First-principles data

RbMgAcCl6 [P-31c] by r²SCAN+rVV10 -> average Bader volume of Rb 28.9 Å^3, average Bader volume of Mg 5.6 Å^3, average Bader volume of Ac 25.1 Å^3, average Bader volume of Cl 36.8 Å^3
manganese iron zinc nitride MnFeZnN [R3m] by r²SCAN -> unscreened plasma frequency 2.78 eV, RMS Fermi velocity 2.52 ×10⁵ m/s, figure of merit ρ_0λ 19.5 ×10⁻¹⁶ Ω m², minimum unscreened plasma frequency 2.59 eV, largest principal plasma frequency 2.87 eV, ρ_0λ along the best axis 17.9 ×10⁻¹⁶ Ω m²
CrRh3Ga2 intermetallic [Cmmm] by r²SCAN -> 4p orbital population per Ga atom (occupied states) 2.1, occupied Ga 4p band centre relative to E_F -4.37 eV
Y2CuAl3 intermetallic [P6_3/mmc] by r²SCAN -> average Bader charge of Y 1.39 e, average Bader charge of Cu -1.28 e, average Bader charge of Al -0.50 e